Computed values

At the PBE level, NbRuSr2O6 [P4/mmm, no. 123] ((110) in-plane biaxial strain of +1.6%, no out-of-plane cell relaxation) shows a net moment of 0.12 μB per atom. At the PBE+U level, MnCuCs3O4 [Cmcm, no. 63] shows a net moment of 0.44 μB per atom. According to r2SCAN, Mn2Ag6O7 [P2/c, no. 13] has a net moment of 0.40 μB per atom. At the PBE level, NiZr2SiP [C2/m, no. 12] shows a net moment of 0.00 μB per atom.